Calculations on La2InCu (Fm-3m) (on the lattice of La2AgCu) with BEEF-vdW yield a theoretical energy gap of 0.00 eV.

Calculations on Cs5CuSb2 (R-3m) with r2SCAN meta-GGA yield an average volume per atom of 44.7 A^3/atom.

With HSE06 hybrid DFT, we obtain for PtV (P4/nmm) a density of states N(E) averaged over approximately EF ± 0.4 eV of 0.561 states/eV per atom and a maximum zone-centre vibrational frequency of the computational cell of 305.8 cm⁻¹.

Calculations on titanium aluminide (P4/mmm) (fixed MnAl cell) with MACE-MPA-0 (machine-learned potential) (remark: without LO-TO splitting) yield a highest phonon wavenumber at q = 0 (without LO–TO splitting) of 414 cm⁻¹.

Calculations on IrHfSi₂ (Pmn2₁) with PET-OMat-S (machine-learned potential) yield a bulk modulus K of 176 GPa.

With OFR2, we obtain for AlScMgO₄ (Imma) an average volume per atom of 10.7 A^3/atom.

With rVV10, we obtain for CoFBr (P2₁/m) a lowest optical phonon frequency at Γ (imaginary shown as negative) of 86.08 cm⁻¹.

Calculations on NbCu2Ag (P4/mmm) with r2SCAN meta-GGA (remark: doubtful) yield a room-temperature resistivity of 26.0 μΩ-cm.

With DFT (PBEsol), we obtain for CdAgCu (I4mm) a ρ × λ (directional average) of 8.322 10⁻¹⁶ Ω m², a bulk resistivity × MFP, basal plane of 7.893 10⁻¹⁶ Ω m², a bulk resistivity × MFP, c direction of 9.336 10⁻¹⁶ Ω m² and a Poisson's ratio from the Hill-averaged bulk and shear moduli of 0.388.

Calculations on PbSnSeTe (Amm2) with DFT-LDA yield a theoretical energy gap of 0.00 eV.

Calculations on K₂TeCl₄ (I4/mmm) with DFT (PBEsol) yield an average volume per atom of 30.6 A^3/atom.

With DFT-LDA, we obtain for Tl₂KRbCl₄ (P2/m) a bulk modulus K of 26 GPa.

With r2SCAN meta-GGA, we obtain for ZnMnSe₂ (R3̄m) (remark: not the ground state; without LO-TO splitting) a highest phonon wavenumber at q = 0 (without LO–TO splitting) of 203 cm⁻¹.

Calculations on ReCsCl₆ (R3̄) with DFT (PBEsol) yield a bulk modulus K of 11 GPa.

With HSE06 hybrid DFT, we obtain for BeZn3O4 (I-42m) (at 5 GPa) a theoretical energy gap of 3.46 eV.

Calculations on SrZnGa (Imm2) with DFT (PBEsol) (remark: without LO-TO splitting) yield a highest phonon wavenumber at q = 0 (without LO–TO splitting) of 174 cm⁻¹.